DFT results

PBEsol gives IrPt6Pd [P4/mmm] a density of states within about 0.4 eV of the Fermi energy of 1.454 states/eV per atom.
r2SCAN gives BaCa3Pd [I4mm] a heat of formation of -0.30 eV atom⁻¹.